compound; space group; system; functional; result
Ga1 O6 Sc3; R3, No. 146; using the In3GaO6 cell parameters; DFT (PBE); "mean NN distance 2.073 angstrom; mean bond length between the Sc site and its 6 nearest neighbours 2.190 angstrom"
Ge1 Hf1 O6 Sr2; Fm-3m, No. 225; using the Sr2HfSnO6 cell parameters; DFT (r2SCAN); "mean NN distance 2.169 angstrom; mean bond length between the Ge site and its 6 nearest neighbours 1.971 angstrom"
Ge2 Pb1 Sn1 Te5; P3m1, No. 156; +3% biaxial strain parallel to (0001), zero out-of-plane strain; rev-vdW-DF2; "mean NN distance 3.005 angstrom; shortest Pb–X distance (X in the first shell) 3.065 angstrom; longest center-to-vertex distance in the Pb coordination polyhedron 3.065 angstrom"
Mo1 O3 Pb1; Pm-3m, No. 221; using the PbBiO3 cell parameters; DFT (PBEsol); "mean NN distance 2.336 angstrom; mean bond length between the Mo site and its 6 nearest neighbours 2.157 angstrom"
Cr2Zr2C3Si; P3m1; on the lattice of Cr2Nb2C3Si; DFT-LDA; "mean NN distance 2.122 angstrom; average first-shell bond length around the Zr site 2.189 angstrom"
C1 S2 Ti2; I4/mmm, No. 139; +1% biaxial strain parallel to (001), zero out-of-plane strain; PBE+D3(BJ); "mean NN distance 2.244 angstrom; shortest C–X distance (X in the first shell) 2.044 angstrom; longest center-to-vertex distance in the C coordination polyhedron 2.044 angstrom"
HfZrNbN3; Imm2; on the lattice of HfTiNbN3; DFT (PBEsol); "mean NN distance 2.165 angstrom; mean bond length between the Zr site and its 6 nearest neighbours 2.202 angstrom"
Cd3 Ge1 S1 Se2 Te1; -; two-dimensional (2D) nanosheet; DFT (PBE); "mean NN distance 2.722 angstrom; thickness excluding van der Waals radii 3.589 angstrom; a-axis length 3.986 angstrom; unit cell dimension b 7.873 angstrom; mean bond length between the Cd site and its 5 nearest neighbours 2.841 angstrom"
As4 I4 P2 Pb3; P3m1, No. 156; using the Ba3P2As4I4 cell parameters; DFT (PBE); "mean NN distance 2.546 angstrom; average first-shell bond length around the Pb site 3.550 angstrom"
SnGe3Si2N8; Pm; +3% shear strain between [001] and [010]; DFT (PBE); "mean NN distance 1.802 angstrom; shortest N–X distance (X in the first shell) 1.702 angstrom; longest center-to-vertex distance in the N coordination polyhedron 2.033 angstrom"
B1 C1 W1 Zr1; R3m, No. 160; strained +1.5% in shear between [0001] and [1-100]; DFT (PBE); "mean NN distance 2.239 angstrom; shortest W–X distance (X in the first shell) 2.203 angstrom; longest center-to-vertex distance in the W coordination polyhedron 2.252 angstrom"
CsRbTeI6; F-43m; +4.5% uniaxial strain along [001], other dimensions held; DFT (PBEsol); "mean NN distance 3.194 angstrom; shortest Te–X distance (X in the first shell) 2.935 angstrom; longest center-to-vertex distance in the Te coordination polyhedron 2.947 angstrom"
Pt2Mo-type VNi2; -; +1.5% biaxial strain parallel to (010), zero out-of-plane strain; DFT (PBEsol); "mean NN distance 2.510 angstrom; shortest Ni–X distance (X in the first shell) 2.507 angstrom; longest center-to-vertex distance in the Ni coordination polyhedron 2.551 angstrom"
ordered RbTa0.5Nb0.5O3; Pm, No. 6; using the K2TaNbO6 cell parameters; DFT (PBEsol); "mean NN distance 2.113 angstrom; mean bond length between the Rb site and its 12 nearest neighbours 2.824 angstrom"
SnGe5N8; R-3m; -2.4% biaxial strain in the (11-20) plane, other dimensions held; DFT (r2SCAN); "mean NN distance 1.905 angstrom; shortest Ge–X distance (X in the first shell) 1.849 angstrom; longest center-to-vertex distance in the Ge coordination polyhedron 2.015 angstrom"
ordered MoS0.25Se0.75Te; Pm, No. 6; -2.4% strain along the [010] axis, no transverse cell relaxation; r²SCAN+rVV10; "mean NN distance 2.559 angstrom; shortest Se–X distance (X in the first shell) 2.529 angstrom; longest center-to-vertex distance in the Se coordination polyhedron 2.564 angstrom"